Simulation summary

Q: What does Stillinger-Weber (force field) give for ordered Hg₀.₇₅Zn₀.₂₅Te [No. 115]?
A: The modulus of rigidity (Hill average) is 15.45 GPa, the VRH-averaged elastic modulus E is 41.56 GPa, the elastic stiffness coefficient c11 is 70.07 GPa, the elastic stiffness coefficient c12 is 29.38 GPa, the elastic stiffness coefficient c13 is 36.13 GPa and the elastic stiffness coefficient c33 is 59.98 GPa.

Q: What does PET-OMAD-S (machine-learned potential) give for CuSiSb₂ [No. 123] (at 6 GPa)?
A: The cell volume per atom is 18.3 A^3/atom.

Q: What does DFT (PBEsol) give for TiNbCP [No. 160]?
A: The crystallographic density Dx is 5.917 g/cm³, the mean nearest-neighbour (NN) spacing is 2.263 Å, the cell length a is 3.222 Å, the lattice parameter c is 17.21 Å and the ⟨d⟩ from the P site to its 6 NNs is 2.538 Å.

Q: What does r2SCAN+D3(BJ) give for molybdenum sulfoselenide (MoSeS) [No. 164]?
A: The cell volume per atom is 19.1 A^3/atom.